First-principles data

Be4ReGa (F-43m); PBEsol; formation energy from the elements -0.05 eV atom⁻¹
Zn3GeO4 (R3m); LAK (remark: doubtful: it includes the strain energy of another functional's geometry); formation energy from the elements -1.54 eV atom⁻¹